rev-vdW-DF2 run on unfunctionalized NiAl(110), ordered monolayer of the carboxylic acid C13H23F3O2 (R-COOH → RCOO* + ½ H2, R = 12,12,12-trifluorododecyl), surface density 4.33 molecules per nm², 1 in each cell (remark: this kind of calculation missed its lab check) finished: z_max(molecules) − z_max(uncoated surface), excluding H atoms = 15.8 Å
ωB97X-D3(BJ) run on product complex of the gas-phase protolysis MnCp2 + CH3OH → Mn(CH3O)Cp + CpH, sextet finished: Hirshfeld fragment charge (first reactant) = 0.26 e, total spin population on the atoms of the first reactant = 4.84
HSE06 run on Si, O in an interstitial position next to a Se substitutional, charge +1, spin 1/2, about Cs symmetry, nucleus: Si with 1 O at 1.60 Å, 2 Si at 2.32 Å and 1 Se at 2.44 Å, 4.09 Å from the atom with the most spin (remark: probably depends on the cell's size; the isotropic part lacks core polarization) finished: ²⁹Si a_iso = -12.9 MHz, anisotropic ²⁹Si hyperfine constant b (A∥ = a + 2b) = -5.82 MHz
binary-encounter-Bethe (BEB) theory on Hartree-Fock orbitals with an ωB97M-V threshold run on gaseous Sn(dmae)2, name: bis(2-dimethylaminoethoxo)tin (remark: not checked against measurements) finished: total electron-impact ionization cross section at 50 eV = 29.6 Å², total electron-impact ionization cross section at 70 eV = 31.7 Å², total electron-impact ionization cross section at 100 eV = 31.2 Å², total electron-impact ionization cross section at 200 eV = 25.0 Å², total electron-impact ionization cross section at 500 eV = 14.8 Å², total electron-impact ionization cross section at 1000 eV = 9.00 Å²
HISS run on Si2N2O in Cmc21, Ge on Si's site, net spin 0 μB at charge 0 and 1 μB at charge -1 (remark: one charge is never the lowest (negative U); such values missed their lab check) finished: vertical photoionisation energy for electron release from charge state -1 = 3.14 eV, classical (Franck-Condon) emission energy for radiative hole capture at charge -1 = 4.29 eV
RPBE on r2SCAN geometries run on Ni2Si in Pnma, #62, Ni-site Ge, lowest-energy inequivalent site, rich limits bounded by the elemental phases or spontaneous vacancy formation, competing compounds not considered (remark: not checked against measurements) finished: solution energy of Ge under Ni-rich conditions, relative to bulk Ge = 2.47 eV, solution energy of Ge under Si-rich conditions, relative to bulk Ge = 1.70 eV
HSE06 run on sapphire (Al2O3), Al-site Ge next to Al-site Ga, charge 0, spin 1/2, about C3 symmetry, nucleus: Al with 6 O at 1.84 to 1.99 Å, 3.47 Å from the atom with the most spin, mean of 3 alike (remark: this charge is never the stable one; the isotropic part lacks core polarization) finished: ²⁷Al isotropic hyperfine coupling constant = 3.49 MHz, axial part b of the aluminum-27 hyperfine interaction (A∥ = A_iso + 2b) = 0.74 MHz
rev-vdW-DF2 run on reaction TiCpCl3* → TiCl3* + (Cp)* on Al-terminated γ-TiAl(110) precovered with 6.6 H per nm², slab area 1.37 × 10⁻¹⁴ cm² per cell (remark: counts from the reactant's rearranged layer; the top may be too high, as its layer is in a higher form than the reactant's; DFT didn't follow the whole path) finished: transition-state Ti–C bond length for the bond being broken = 3.30 Å, rigid-slab imaginary frequency at the first-order saddle point, given as a positive number = 51 1/cm, q_Bader(ads) at the TS = -1.76 e, ZPE correction to Ea,fwd = -0.08 eV
binary-encounter-Bethe (BEB) theory on Hartree-Fock orbitals with an ωB97M-V threshold run on gaseous PH(NEt2)2, name: bis(diethylamino)phosphine (remark: not checked against measurements) finished: electron-impact ionisation rate coefficient for Maxwellian electrons at kT = 2 eV = 8.7e-16 m³/s, electron-impact ionisation rate coefficient for Maxwellian electrons at kT = 3 eV = 6e-15 m³/s, electron-impact ionisation rate coefficient for Maxwellian electrons at kT = 5 eV = 3.7e-14 m³/s, electron-impact ionisation rate coefficient for Maxwellian electrons at kT = 10 eV = 1.9e-13 m³/s
LAK on r2SCAN geometries run on amorphous In-Ga-Zn oxide (In:Ga:Zn = 3:2:1), O atom (neighbours Ga at 1.82 Å (which has 4 O), Zn at 1.95 Å (4 O), In at 2.10 Å (6 O); 3.83 Å from the defect) at an O vacancy holding one H (charge -1; as H on metal; the missing O was bonded to 1 In and 2 Ga; nearest metals Ga at 1.8 Å, In at 2.4 Å, Ga at 2.8 Å, In at 3.4 Å and Ga at 3.5 Å) (remark: such values missed their lab check; a learned potential made the glass; it may ionize in a larger cell; metals trap two of the electrons, and in HSE06 such forms are almost never as stable as charge +1) finished: oxygen-17 quadrupolar coupling C_Q = 4.29 MHz, EFG tensor asymmetry = 0.48
r2SCAN on HSE06 geometries run on monoclinic HfO2 in P21/c, #14, Hf-site Sr next to O-site S, charge -1, spin 1/2, on the O site with 3 Hf at a mean 2.08 Å, about C1 symmetry, nucleus: O with 3 Hf at 2.09 to 2.15 Å, 2.56 Å from the atom with the most spin (remark: this charge is never the stable one) finished: Voronoi atomic spin population ρ = 0.042 electrons
PBEsol run on TiSi2 in Fddd, #70, W randomly substituted for Ti, concentration 36% on the titanium sublattice, 11.9 per 100 sites overall finished: smallest nearest-neighbour separation between tungsten atoms = 3.15 Å, d_min(W–Ti) = 3.12 Å, d_min(W–Si) = 2.53 Å, smallest nearest-neighbour separation between titanium atoms = 3.12 Å, d_min(Ti–Si) = 2.51 Å, smallest nearest-neighbour separation between silicon atoms = 2.47 Å
HSE06 on r2SCAN geometries run on a-Ga-Zn-O (cation ratio Ga:Zn = 1:1), O atom (bonded to 2 Ga and 1 Zn; 3.55 Å from the defect) at interstitial H (charge -1; as H on metal; nearest metals Zn at 1.6 Å, Zn at 1.7 Å, Ga at 3.2 Å, Ga at 3.2 Å and Ga at 3.5 Å) (remark: such values missed their lab check; a learned potential made the glass; usually not the lowest form at this charge; includes a lasting rearrangement of the glass) finished: oxygen-17 quadrupolar coupling C_Q = 4.91 MHz
B2GP-PLYP-D3(BJ)//ωB97X-D3(BJ) run on the gas-phase dissociation Mn(OH)(Me-amd) → Mn(OH) + Me-amd, Me-amd: N,N'-dimethylacetamidinato (remark: not checked against measurements) finished: bond dissociation energy at 0 K = 3.98 eV
RPBE on rescaled r2SCAN geometries run on Ta2N in P-3m1, #164, unsupported nanowire of diameter 0.81 nm with its axis along [2-1-10], made, periodic Ta8N4 cell of 12 atoms, current parallel to the wire, at 300 K (remark: not checked against measurements) finished: conductance in the ballistic limit = 2.85 G₀, Sharvin conductance per unit cross section GSh/A = 0.416 ×10¹⁵ S/m², (G_bal/A)/(G_bal/A)_bulk = 0.613, conductivity relative to bulk at the same constant relaxation time = 0.226, max(Gup, G_down)/G_total in the ballistic limit = 51 %
LAK on r2SCAN geometries run on a-In-Zn-O (cation ratio In:Zn = 1:5), O atom (bonded to 1 In and 3 Zn; 2.82 Å from the defect) at two interstitial H from a split H2 (charge 0; as one H on metal and a hydroxyl; the metals nearest to either H are Zn at 1.7 Å, Zn at 1.7 Å, Zn at 2.3 Å, Zn at 2.4 Å and Zn at 2.6 Å) (remark: such values missed their lab check; a learned potential made the glass) finished: oxygen-17 quadrupolar coupling C_Q = 1.46 MHz